tetragonal Y$_2$AlGe$_2$ (P4/mbm, tetragonal)
functional: DFT (r2SCAN)
B$_0$: 82 GPa